First-principles data

With HSE06+D3(BJ), we obtain for a Se vacancy with added F near the interface of amorphous HfO2 on monolayer WSe2 (within 1L WSe$_2$, 1.6 Å away from interface no. 1) (remark: one site in one model; not checked against measurements) a binding energy (positive if bound) relative to interstitial F 1.8 Å into the amorphous HfO2 (Fermi level at the VBM of monolayer WSe2) of 1.36 eV.